YAgSn$_{3}$ (#57)
functional: r2SCAN
resistivity × MFP, worst axis: 29.0 ×10⁻¹⁶ Ω m²

SnNb$_{3}$S$_{6}$ (#182)
functional: r2SCAN
density of states at the Fermi level: 0.29 per eV per atom